DFT (r2SCAN) predicts that a complex of a C interstitial defect and an As substitutional in Si (silicon) (charge +1, C1 symmetry) has a C–Si separation averaged over 2 neighbours of the defect's carbon atom (64-site supercell, single-k-point sampling) of 1.759 Å and a net μ_spin of 0 μB.